DFT results

| compound | symmetry | system | method | remark | result |
|---|---|---|---|---|---|
| tetragonal Pd6AuAg | P4/mmm, tetragonal | neutral Ag-on-Au antisite defect (Ag_Au), relative to the pure elements, supercell of 32 atoms | mBEEF | doubtful: it includes the strain energy of another functional's geometry | ΔE_f 0.16 eV |
| orthorhombic Cs2Li2HfSe4 | C222, orthorhombic | - | DD-RSH-CAM | - | calculated largest gap near E_F 4.680 eV; calculated electronic gap between occupied and empty levels 4.680 eV |